* SiCl4 adsorbed on bare α-Al2O3(0001), coverage 0.73 per nm², reacted: split into SiCl3 (on Al and O) and Cl (on Al), 1 Si-Cl bond opened: HSE06-D3//r²SCAN+rVV10 (remark: not checked against measurements; other products may be lower) reactive adsorption energy from the gas (negative if exothermic) -2.48 eV
* beta-silicon nitride, Si_N, on the N site with 3 Si neighbours at a mean 1.74 Å, net spin 1 μB at charge 0 and 0 μB at charge -1, in a metastable form at charge 0: HISS (remark: one charge is never the lowest (negative U); such values missed their lab check) 0 K emission peak width (FWHM) for capture of a CBM electron by the 0 charge state 0.52 eV, spectral width of the emission at T = 0 K (h⁺ capture, initial q = -1) 0.50 eV
* elementary step CHC* + O* → C2* + OH* on Mo(110): optB88-vdW//rev-vdW-DF2 (remark: the same calculation in rev-vdW-DF2 missed its lab check) Ea relative to separately adsorbed reactants 1.77 eV
* aqueous half-reaction [RuO2F2(H2O)] + H2O + 2 e⁻ ⇌ [RuF2(OH)4]²⁻: PBE0-D3(BJ)/SMD//B3LYP-D4 with no outer waters and a literature proton hydration energy (remark: the same calculation in ωB97M-V/SMD missed its lab check; the method's mean absolute error on like measurements is 0.38 V) standard reduction potential vs. SHE 0.81 V
* theta-tantalum nitride, Ga_Ta: PBEsol (remark: not checked against measurements) formation energy relative to the unstrained crystal at -1.5% hydrostatic volume strain 5 meV, formation energy relative to the unstrained crystal at +1.5% hydrostatic volume strain -16 meV, change in defect formation energy at -2% biaxial strain in the (001) plane -118 meV, change in defect formation energy at +2% biaxial strain in the (001) plane 6 meV, change in defect formation energy at -1% strain under uniaxial stress along [100] -8 meV, change in defect formation energy at +1% strain under uniaxial stress along [100] 16 meV
* clean Ru(0001), tricarbonyl(trimethylenemethane)ruthenium adsorbed on a full inhibitor layer of N,N-dimethylaniline (bound by PhNMe2 → C8H10N* + ½ H2; 1.9 per nm²), 1.57 nm² cell: transition-state theory on optB88-vdW//r²SCAN+rVV10 (remark: not checked against measurements; with estimated vibrations) Arrhenius parameter Ea of molecular desorption at 250 °C 0.56 eV, lg(k_des/s⁻¹), molecular desorption, T = 150 °C 10.8, lg(k_des/s⁻¹), molecular desorption, T = 250 °C 12.1, lg(k_des/s⁻¹), molecular desorption, T = 350 °C 13.0
* Cl-for-Mo substitution at the CSL interface of tetragonal MoSi2(110) and TiN(111) (N-terminated), one solute atom per 0.71 nm², matched at 4:9 surface cells, rotated by 0.1°, TiN strained by 0.9% and 0.6%: PBEsol (remark: not checked against measurements; an idealized interface, with no sites tried inside the TiN; the solute relaxes over 1 Å off that site) ΔE_seg for the lowest-energy segregation site, bulk MoSi2 substitutional reference (negative = attractive) -4.32 eV
* wurtzite AlN (P63mc), Mn on Al's site, neutral, 4 unpaired electrons, 1e20 defects/cm³, averaged over directions: PBEsol (partly with r²SCAN force constants) + T-matrix and Boltzmann transport (remark: the same calculation in r2SCAN missed its lab check; leaves out scattering by the defect's spin or reorientation; sensitive to a small gap between the defect's levels) phononic thermal conductivity kph at 200 K 175 W/(m·K), phononic thermal conductivity kph at 400 K 99.8 W/(m·K), phononic thermal conductivity kph at 600 K 71.8 W/(m·K)
* gaseous Fe(allyl)⁺, triplet, cation of: (allyl)iron: ωB97X-D3(BJ) (remark: a ground state's spin is unsure) net atomic charge of iron in the Hirshfeld scheme 0.66 e, net charge on the allyl group from Hirshfeld population analysis 0.34 e, Hirshfeld Nα − Nβ for the Fe atom 2.44, Hirshfeld spin population on the allyl ligand -0.44
* solid Mn(C14H23)2 (C14H23 has SMILES CC(C)c1cc(C(C)C)c(C(C)C)[cH-]1), molecular crystal, space group P-1, 1 formula unit per primitive cell: r²SCAN-D4//rev-vdW-DF2 (remark: the same calculation in rev-vdW-DF2 missed its lab check on differences between like compounds) energy of sublimation in the static-lattice approximation 127.0 kJ/mol, estimated sublimation enthalpy ΔH_sub at 298 K (static ΔE_sub − 2RT) 122.0 kJ/mol, D4 London dispersion contribution to the sublimation energy (no vibrations) 95.9 kJ/mol
* one Ag atom on free-standing monolayer h-BN with a single B vacancy whose 3 rim atoms are replaced by O: r²SCAN+rVV10 (remark: not checked against measurements) Eb for penetration through the sheet, from the landing site 3.61 eV
* gaseous BaMe2⁺, doublet, cation of: dimethylbarium: ωB97X-D3(BJ) net atomic charge of barium in the Hirshfeld scheme 1.18 e, least positive Hirshfeld charge on one methyl ligand -0.35 e, most positive Hirshfeld partial charge among the CH3 ligands 0.17 e, Hirshfeld Nα − Nβ for the Ba atom 0.10, minimum Hirshfeld spin population on a single methyl ligand 0.00, maximum Hirshfeld α − β electron population of any one Me ligand 0.90